{"compound": "AuCu₅Zn₂", "space_group": "Pbam", "system": "neutral Cu vacancy defect (VCu) (site 2 of 3), 32-atom cell", "method": "r²SCAN+SOC", "density of states within about 0.4 eV of the Fermi energy [states/eV per atom]": 0.281}
{"compound": "Ti2Pt9Ge", "space_group": "P4/mmm", "system": "neutral Pt vacancy (site 1 of 4), 24-atom cell", "method": "HSE06", "remark": "doubtful: the average over energy may be far from the value at the Fermi level itself, and can even change the other way", "density of states within about 0.4 eV of the Fermi energy [states/eV per atom]": 0.287}
{"compound": "Ca₂Rh₄InSb₃", "space_group": "C222", "system": "Bi substituting for Sb (BiSb) (4-fold site), 1 in 9", "method": "r2SCAN", "density of states within about 0.4 eV of the Fermi energy [states/eV per atom]": 0.563}
{"compound": "NbVMo₈Si₆", "space_group": "C2", "system": "neutral Nb antisite on the Mo site (Nb_Mo), 32-atom cell", "method": "HSE06", "density of states within about 0.4 eV of the Fermi energy [states/eV per atom]": 0.466}
{"compound": "MgZr₂In", "space_group": "P4/mmm", "system": "Sn substituting for In (SnIn), 1 in 8", "method": "r2SCAN", "density of states within about 0.4 eV of the Fermi energy [states/eV per atom]": 0.778}
{"compound": "UAsTe", "space_group": "P4/nmm", "method": "HSE06", "density of states within about 0.4 eV of the Fermi energy [states/eV per atom]": 0.456, "spin polarisation near the Fermi level [%]": 49.96, "largest atomic spin magnetic moment [Bohr magnetons]": 2.033, "observed": "UAsTe (I4/mmm): ordered moment = 1.29 μB (for U, neutron diffraction)"}
{"compound": "Sc3Rh2PdGa3", "space_group": "P31m", "system": "neutral Sc-on-Ga antisite, 27-atom cell", "method": "HSE06", "density of states within about 0.4 eV of the Fermi energy [states/eV per atom]": 0.497}
{"compound": "Y₄SiAs₂Se", "space_group": "I4̄m2", "system": "Sb substituting for Se (SbSe), 1 in 8", "method": "PBEsol", "density of states within about 0.4 eV of the Fermi energy [states/eV per atom]": 0.245}
{"compound": "Zr₃Nb₂Sn₃", "space_group": "P6₃/mcm", "system": "Cd substituting for Sn (CdSn), 1 in 12", "method": "r²SCAN+SOC", "density of states within about 0.4 eV of the Fermi energy [states/eV per atom]": 0.613}
{"compound": "Ti₃IrO", "space_group": "Cmcm", "system": "Pb substituting for Ir (PbIr), 1 in 6", "method": "r²SCAN+rVV10", "density of states within about 0.4 eV of the Fermi energy [states/eV per atom]": 0.681}
{"compound": "Cu₆Zn₅Ge", "space_group": "P2/m", "system": "neutral Cu vacancy defect (VCu) (next to 4 Cu, 2 Ge and 6 Zn), 24-atom cell", "method": "PBEsol", "density of states within about 0.4 eV of the Fermi energy [states/eV per atom]": 0.263}
{"compound": "Ca₄Pt₈Al₅GaSi₂", "space_group": "Cmm2", "system": "far pair", "method": "HSEsol", "density of states within about 0.4 eV of the Fermi energy [states/eV per atom]": 0.375}
{"compound": "cubic strontium nickelate", "method": "r²SCAN+rVV10", "remark": "doubtful", "density of states within about 0.4 eV of the Fermi energy [states/eV per atom]": 0.724, "largest atomic spin magnetic moment [Bohr magnetons]": 0.713}
{"compound": "Ta₄AlC₃ MAX phase", "system": "Fe substituting for Ta (FeTa) (3-fold site), 12.5% Fe", "method": "LAK", "density of states within about 0.4 eV of the Fermi energy [states/eV per atom]": 0.253}
{"compound": "NiCuGa4", "space_group": "Fmmm", "method": "PBEsol", "density of states within about 0.4 eV of the Fermi energy [states/eV per atom]": 0.424}
{"compound": "Ir₅GaAl₄", "space_group": "P4/mmm", "system": "neutral Ir vacancy defect (VIr) (site 1 of 3), 40-atom cell", "method": "r2SCAN", "density of states within about 0.4 eV of the Fermi energy [states/eV per atom]": 0.222}